Task: estimate the DFT (r2SCAN) result for Co2AuZn3 (Cmmm).
Answer: elastic constant (C44) 76.0 GPa, elastic constant (C55) 92.5 GPa and elastic constant (C66) 68.6 GPa

Task: estimate the DFT (r2SCAN) result for FeRh4Pt (P4/mmm, tetragonal).
Answer: elastic constant (C11) 450 GPa, elastic constant (C12) 117 GPa, elastic constant (C13) 195 GPa, elastic constant (C33) 363 GPa, elastic constant (C44) 152 GPa and elastic constant (C66) 95.0 GPa

Task: estimate the DFT (r2SCAN) result for Y2ZnAl (Fm-3m).
Answer: elastic constant (C11) 99.9 GPa, elastic constant (C12) 49.5 GPa and elastic constant (C44) 64.9 GPa

Task: estimate the DFT (r2SCAN) result for AgAu6Ga (Amm2, orthorhombic).
Answer: elastic constant (C11) 170 GPa, elastic constant (C12) 118 GPa, elastic constant (C13) 113 GPa, elastic constant (C22) 158 GPa, elastic constant (C23) 133 GPa and elastic constant (C33) 173 GPa

Task: estimate the DFT (r2SCAN) result for Sc2NiCuGa4 (Amm2, orthorhombic).
Answer: elastic constant (C11) 180 GPa, elastic constant (C12) 101 GPa, elastic constant (C13) 59.8 GPa, elastic constant (C22) 213 GPa, elastic constant (C23) 51.5 GPa and elastic constant (C33) 215 GPa

Q: What does DFT (r2SCAN) give for Ti4SbPN2 (P-6m2, hexagonal)?
A: The elastic constant (C11) is 237 GPa, the elastic constant (C12) is 160 GPa, the elastic constant (C13) is 129 GPa, the elastic constant (C33) is 283 GPa and the elastic constant (C44) is 123 GPa.

Q: What does r²SCAN+rVV10 give for Eu3InP3 (Pnma, orthorhombic)?
A: The elastic constant (C44) is 39.3 GPa, the elastic constant (C55) is 31.0 GPa and the elastic constant (C66) is 34.2 GPa.

Task: estimate the r²SCAN+rVV10 result for Nb2PdS6 (C2/m).
Answer: elastic constant (C46) -2.8 GPa

Task: estimate the r²SCAN+U result for Ba4YCo3O12 (Cm).
Answer: elastic constant (C46) -1.9 GPa

Task: estimate the DFT (r2SCAN) result for Fe2NiPd6 (Fmmm, orthorhombic).
Answer: elastic constant (C44) 91.6 GPa, elastic constant (C55) 82.3 GPa and elastic constant (C66) 97.0 GPa

Task: estimate the DFT (r2SCAN) result for Mn3C (Cmcm, orthorhombic).
Answer: elastic constant (C11) 261 GPa, elastic constant (C12) 44.5 GPa, elastic constant (C13) 100 GPa, elastic constant (C22) 172 GPa, elastic constant (C23) 61.3 GPa and elastic constant (C33) 167 GPa

Task: estimate the DFT (r2SCAN) result for SrPt2Al5 (Immm, orthorhombic).
Answer: elastic constant (C44) 46.6 GPa, elastic constant (C55) 52.9 GPa and elastic constant (C66) 68.3 GPa

Task: estimate the DFT (r2SCAN) result for Rh4SnGe3 (Pm, monoclinic).
Answer: elastic constant (C11) 298 GPa, elastic constant (C12) 133 GPa, elastic constant (C13) 128 GPa, elastic constant (C22) 132 GPa, elastic constant (C23) 139 GPa and elastic constant (C33) 218 GPa

Q: What does DFT (r2SCAN) give for Ni2HfGe (P63/mmc)?
A: The elastic constant (C11) is 319 GPa, the elastic constant (C12) is 146 GPa, the elastic constant (C13) is 110 GPa, the elastic constant (C33) is 295 GPa and the elastic constant (C44) is 91.3 GPa.

Q: What does r²SCAN+U give for FeTaO4 (C2/m, monoclinic)?
A: The elastic constant (C11) is 269 GPa, the elastic constant (C12) is 139 GPa, the elastic constant (C13) is 128 GPa, the elastic constant (C22) is 353 GPa, the elastic constant (C23) is 103 GPa and the elastic constant (C33) is 334 GPa.

Task: estimate the DFT (r2SCAN) result for ErWO4Br (P-1, triclinic).
Answer: elastic constant (C11) 101 GPa, elastic constant (C12) 27.5 GPa, elastic constant (C13) 42.0 GPa, elastic constant (C22) 137 GPa, elastic constant (C23) 27.9 GPa and elastic constant (C33) 123 GPa

Task: estimate the DFT (r2SCAN) result for Cs3PuO4(OH)2·H2O (P21/c, monoclinic).
Answer: elastic constant (C46) 0.5 GPa

Task: estimate the DFT (r2SCAN) result for YSc5Pd6 (Cmmm, orthorhombic).
Answer: elastic constant (C11) 169 GPa, elastic constant (C12) 87.6 GPa, elastic constant (C13) 92.8 GPa, elastic constant (C22) 164 GPa, elastic constant (C23) 91.4 GPa and elastic constant (C33) 161 GPa

Task: estimate the DFT (r2SCAN) result for CaPdAl3 (Pnma, orthorhombic).
Answer: elastic constant (C44) 55.4 GPa, elastic constant (C55) 28.4 GPa and elastic constant (C66) 53.8 GPa

Q: What does DFT (r2SCAN) give for GaSi23 (Pm-3n, cubic)?
A: The elastic constant (C11) is 144 GPa, the elastic constant (C12) is 52.2 GPa and the elastic constant (C44) is 53.7 GPa.

Task: estimate the DFT (r2SCAN) result for ZrTi2Ni2Pd2As4 (Pm, monoclinic).
Answer: elastic constant (C46) -1.8 GPa

Q: What does DFT (r2SCAN) give for Mg12RhIn3 (P4/mmm, tetragonal)?
A: The elastic constant (C11) is 71.8 GPa, the elastic constant (C12) is 34.5 GPa, the elastic constant (C13) is 43.2 GPa, the elastic constant (C33) is 61.3 GPa, the elastic constant (C44) is 27.4 GPa and the elastic constant (C66) is 30.4 GPa.

Task: estimate the DFT (r2SCAN) result for Ti8Nb2Rh (C2/m, monoclinic).
Answer: elastic constant (C44) 40.1 GPa, elastic constant (C55) 48.1 GPa, elastic constant (C66) 39.8 GPa, elastic constant (C15) 3.1 GPa, elastic constant (C25) 11.3 GPa and elastic constant (C35) -17.4 GPa

Q: What does r²SCAN+U give for Sr5Fe5O14 (Pmmm, orthorhombic)?
A: The elastic constant (C11) is 261 GPa, the elastic constant (C12) is 106 GPa, the elastic constant (C13) is 93.3 GPa, the elastic constant (C22) is 266 GPa, the elastic constant (C23) is 97.6 GPa and the elastic constant (C33) is 245 GPa.